Y₂OsHg (100) surface (space group Fm3̄m)
functional: r²SCAN+rVV10
remark: perhaps lowered by a distortion
surface energy σ: 1.42 J/m²

CsPtGe₃ (001) surface (space group I4mm)
functional: r²SCAN+rVV10
surface energy σ: 0.43 J/m²

RbSrPd₄ (311) surface (space group F4̄3m)
functional: LDA
surface energy σ: 1.13 J/m²

ThPt₂ (112) surface (space group I4/mmm)
functional: r2SCAN
surface energy σ: 1.40 J/m²

PdPtCu (space group I4mm), (103) surface
functional: r2SCAN
surface energy σ: 1.63 J/m²

fluorite-type CuAl₂ (111) surface
functional: r2SCAN
surface energy σ: 1.42 J/m²

Ir₂Pt₃Ga (001) surface (space group C2/m)
functional: r2SCAN
surface energy σ: 1.36 J/m²

Ba₂AuGe (001) surface (space group Imma)
functional: PBE
surface energy σ: 0.26 J/m²